Computed values

Within DFT-r2SCAN, CaInSn (space group P63/mmc) is found to have a per-atom electron population of the occupied In(5s) states of 1.2, an occupied In 5s band center relative to the Fermi level of -6.56 eV, a per-atom electron population of the occupied In(5p) states of 2.4, an occupied In 5p band center relative to the Fermi level of -3.51 eV, a per-atom electron population of the occupied Sn(5s) states of 1.4 and an occupied Sn 5s band center relative to the Fermi level of -7.84 eV.
CsMgFe2Cl8 (space group P-1, triclinic) was studied in r²SCAN+U+rVV10 shifted to the HSE06 gap, where its n(0) equals 1.78, its optical dielectric constant equals 3.16, its refractive index n (λ = 589 nm) equals 1.83, its long-wavelength birefringence equals 0.041, its double refraction for 589 nm light equals 0.052 and its absorption threshold for vertical transitions at α = 1 μm⁻¹ equals 1.59 eV.